## tetragonal LaNi2C4 in I4_1/amd, No. 141, fixed LaNi2O4 cell
rMS-RPBEl results
density of states within about 0.4 eV of the Fermi level: 0.216 states/eV per atom

## Y2WMoSi2C in Cm
r2SCAN results
volume: 17.6 Å³/atom